Computed values

At the HSE level, Ga_N in wurtzite GaN (charge +2, spin 1, about C3v symmetry, nucleus: Ga with 4 Ga at 2.37 to 2.59 Å, part of the defect and with the most spin) shows a ⁶⁹Ga quadrupole coupling constant of 97.4 MHz, a η of 0.00, a Voronoi atomic spin population ρ of 0.749 electrons, a s-projected spin magnetization within the atom's PAW sphere of -0.006 electrons, a l = 1 component of the spin population in the atom's PAW sphere of 0.515 electrons and an atomic d spin population ρ_d (PAW sphere) of 0.007 electrons.
At the HSE level, Ag_Ga in ZnGaInO₄ (space group P2/m, no. 10) (Ga and Zn ordered in rows, charge +1, spin 1/2, about Cs symmetry, nucleus: Ga with 5 O at 1.89 to 2.14 Å, 2.14 Å from the atom with the most spin) shows a ⁶⁹Ga quadrupole coupling constant of 15.1 MHz, a η of 0.30, a Voronoi atomic spin population ρ of -0.006 electrons, a s-projected spin magnetization within the atom's PAW sphere of -0.003 electrons and a l = 1 component of the spin population in the atom's PAW sphere of -0.004 electrons.
At the DD-PBE0 on HSE06 geometries level, Ni_Ga in beta-Ga₂O₃ (charge -1, spin 1, on the Ga site with 6 O at a mean 2.00 Å, about Cs symmetry, nucleus: Ga with 6 O at 1.90 to 2.12 Å, 3.02 Å from the atom with the most spin, mean of 2 alike) shows a ⁶⁹Ga quadrupole coupling constant of -8.21 MHz and a Voronoi atomic spin population ρ of 0.000 electrons.